Simulation summary

Task: estimate the rev-vdW-DF2 result for the band of the Mo-O stretch of O bonded to Mo (one mode per cell) at the reacting site after the step MoOCl4 → MoOCl3* + Cl* on clean Cu(111) (computational cell 0.9 nm² in area) (remark: the product may have lower forms).
Answer: mean bond distance of the stretching bonds 1.678 Å